DFT results

GGA-PBEsol gives Sr2AlNbO6 (P4/mmm) a B0 of 177 GPa.